a-SnO2, reaction Sn-O + NH3 → Sn-NH2 + H-O of one molecule with one Sn-O bond, one scissile bond of 2.05 Å selected for a low-lying transition state, with 5 O around the target Sn and 3 Sn around the leaving O, whose other bonds are at 106° and 126° to it; r2SCAN on r2SCAN+rVV10 geometries (remark: the same calculation in r2SCAN+rVV10 missed its lab check on reaction energies; a learned potential made the glass; other bonds change too; the search is unsure in glasses with a metal; the attacked bond doesn't fully break); energy of reaction from the separated gas molecule and glass, negative when energetically favored: 0.17 eV
single nitrogen atom adsorbed on a suspended GaSe monolayer; HSE06 (remark: the same atoms are lower as another defect; such sites, shapes and spins missed their lab check); N Bader charge, charge state 0: -1.01 e; total spin magnetization for charge state -1: 0.0 μB; d(N–Se) to the nearest neighbour at q = -1: 1.75 angstrom; height of the N atom above the outermost atomic plane (q = -1): 0.55 angstrom; N Bader charge, charge state -1: -1.29 e